Compound; Symmetry; System; Functional; Remark; Result; experiment
La-Pd-Pt-Ga compound LaPdPtGa2; #129; (101) surface; DFT (r2SCAN); -; E_surf 1.3 J m-2; -
half-Heusler PtScSb; -; -; derived from the RPA on a second structure type (on r2SCAN's orbitals); -; absolute RPA energy difference relative to the ZrBeSi-type structure 355 meV atom⁻¹; -
titanium selenide TiSe3; #11; -; r2SCAN+rVV10; -; mean atomic volume 22 Å^3/atom; -
spinel Ga2CdO4; #227; -; DD-r2SCANH with spin-orbit coupling; -; Eg^dir − Eg (DD-r2SCANH) 0.08 eV; -
NbNiAs2; Pnma; -; r2SCAN+rVV10; -; E_form -0.6 eV atom⁻¹; -
Ac-Ir compound AcIr; #63; -; PBEsol+DMFT at 600 K with a fixed double counting, paramagnetic; -; "band gap of the paramagnetic state from DMFT 0.0 eV; DMFT quasiparticle mass enhancement m*/mb 1.07; γ_DMFT per f.u. 1.4 mJ/(mol K²); equal-time local moment from DMFT 1.258 μ_B; long-time μ_loc (DMFT) 0.04 μ_B"; -
calcium zirconium nitride CaZrN2; #166; -; AFQMC on cohesion (against r2SCAN); -; change in cohesive energy on going from DFT to auxiliary-field QMC 0.08 eV atom⁻¹; -
Ni-Al-Sn compound Ni6AlSn; #123; -; DFT (r2SCAN); -; "shear modulus μ 92 GPa; Young's modulus E 238 GPa"; -
MnCaSi2O6; #15; -; r2SCAN+U; -; "shear modulus μ 57.9 GPa; Young's modulus E 147 GPa"; -
Ta-Ni-Ga compound Ta4NiGa; #125; -; DFT (r2SCAN); -; "relative surplus of electronic states immediately below the Fermi energy over those immediately above 30.8 %; density of states on the low-DOS side of the Fermi energy 0.46 per eV per atom"; -
ikunolite (Bi4S3); -; -; r2SCAN+rVV10; -; "mass density 7.76 g/cc; decomposition energy ΔEd (compound minus competing phases) 42 meV atom⁻¹; atomization energy per atom 3.06 eV atom⁻¹; density of states at the Fermi energy 0.12 per eV per atom"; density 7.97 g/cm³ (ikunolite, natural mineral, about 8% of S replaced by Se, X-ray cell)
Sc3Te2; Pnma; -; DFT (r2SCAN); -; "mass density 5.43 g/cc; decomposition energy ΔEd (compound minus competing phases) 2 meV atom⁻¹; atomization energy per atom 4.41 eV atom⁻¹; density of states at the Fermi energy 0.42 per eV per atom"; -
cobalt zinc silicide Co2ZnSi; #123; -; DFT (r2SCAN); -; "maximum local magnetic moment 0.60 μ_B; volume magnetization μ0M 0.00 T; magnitude of the spin polarization at the Fermi level 0.00 %; energy by which FM order is favored over the best competing order -17 meV per magnetic atom"; -
LaRh3B2; P6/mmm; (11-22) surface; DFT (r2SCAN); -; E_surf 1.5 J m-2; -
VB2O4; #60; -; r2SCAN+U; -; magnetic moment 0.0 Bohr magnetons per atom; -
scandium hafnium nitride ScHf3N2; #164; -; DFT (r2SCAN); -; magnetic moment 0.0 Bohr magnetons per atom; -
Sc2OS2; #12; -; DFT (r2SCAN); -; compression modulus 79 GPa; -
titanium gallium oxide Ti3Ga2O; #213; -; DFT (r2SCAN); -; mean atomic volume 13 Å^3/atom; -
BiNiO5As; #2; -; the RPA on the spins' coupling (on r2SCAN+U's orbitals); too small to rank the orders; E_AFM − EFM (RPA) -3 meV per magnetic atom; -
Ho-Al-Bi compound Ho5Al2Bi2; #64; -; r2SCAN+rVV10; -; "mass density 8.78 g/cc; decomposition energy ΔEd (compound minus competing phases) -18 meV atom⁻¹; density of states at the Fermi energy 0.42 per eV per atom"; -
β-NiC2O4; -; -; r2SCAN+U; -; "maximum local magnetic moment 1.70 μ_B; volume magnetization μ0M 0.00 T; energy by which FM order is favored over the best competing order -18 meV per magnetic atom"; -
titanium chromium carbide Ti4CrC4; #87; u: 6.9, j: 0.3, double counting: fixed, bands: pbesol, kelvin: 600; PBEsol+DMFT at 600 K with U = 6.9 eV, J = 0.3 eV and a fixed double counting, paramagnetic; -; "band gap of the paramagnetic state from DMFT 0.0 eV; DMFT quasiparticle mass enhancement m*/mb 1.38; γ_DMFT per f.u. 18.1 mJ/(mol K²); largest screened local moment along one axis from paramagnetic DMFT 0.57 μ_B; largest equal-time local moment along one axis in DMFT 1.86 μ_B"; -
Mn-Al compound MnAl3; #187; (11-21) surface; DFT (r2SCAN); -; E_surf 1.3 J m-2; -
Mg3ZnO4; Cm; -; DFT (r2SCAN); -; "shear modulus μ 48 GPa; Young's modulus E 128 GPa"; -